Computed values

Crystal & Space group & System & Theory & Result \\
\hline
Ca$_2$Pd & Pnma & wavelength: 633, thickness: 10 & PBEsol & lowest plasma energy ħω_p over all polarisations 2.88 eV; optical reflectivity at a wavelength of 633 nm 62 %; −ε′/ε″ (633 nm) 0.84; L* 80; CIELAB red–green component -3; b* component in CIE L*a*b* color space 19 \\
ThIrSb & Pnma & - & HSE06 & calculated bandgap 0.00 eV \\